Formula; System; Functional; Result
Bi_5 cluster on a 1T-PtSe₂ monolayer; most favorable stacked or standing-up configuration; r2SCAN+rVV10; "shortest Bi-Bi bond length in the cluster 2.98 Å; d_min to surface Se 2.89 Å; total Bader charge of the cluster 0.50 e; Hirshfeld-partitioned net spin moment on the supported cluster 0.3 μ_B; adhesion energy of the cluster to the support, without cluster relaxation energy (positive = attractive) 1.30 eV"
a 4-atom Bi cluster on Ag(111); lowest heaped or upright form; r2SCAN+rVV10; "shortest Bi-Bi bond length in the cluster 3.07 Å; d_min to surface Ag 3.08 Å; total Bader charge of the cluster 0.35 e; Hirshfeld-partitioned net spin moment on the supported cluster 0.0 μ_B; adhesion energy of the cluster to the support, without cluster relaxation energy (positive = attractive) 2.34 eV"